First-principles data

DFT-r2SCAN gives La2SiO5 in C2/c a static permittivity of 13. r2SCAN and r2SCAN+rVV10 gives Ge4Se3S in P-1 a static permittivity of 19. r2SCAN+U and HSE06 predicts that Ba3FeO4 in R-3c has a static permittivity of 23. DFT-r2SCAN gives Mg2(AsO4)F in Cc, no. 9 a static permittivity of 7.